We ran r2SCAN+rVV10+SOC on a 2D sheet of Mo$_3$S$_2$SeTe$_3$ (space group Cm, monoclinic) (1 layer) (remark: doubtful: it includes the strain energy of another functional's geometry) and found that its E$_f$ is -0.53 eV/atom.
We ran HSEsol+SOC on the (001) surface of Pd-Hg compound PdHg (space group P2$_1$3, cubic) (10.4 Å film) (remark: doubtful: it includes the strain energy of another functional's geometry) and found that its E$_{surf}$ is 0.96 J/m2.